Computed values

Formula & Space group & Functional & Result \\
\hline
Ba4SrMg5 & P4/mmm & r²SCAN & absorption of a small sphere in water (400 to 700 nm) 29 μm²/μm³; absorption of a small sphere in water (700 to 1350 nm) 11 μm²/μm³ \\
IrScSr$_{2}$O$_{6}$ & C2/m & r²SCAN & states at the Fermi level 0.29 per eV per atom \\